Task: estimate the PBEsol result for CsBaGaCl6 in P312, No. 149.
Answer: volume 35.9 Å³ per atom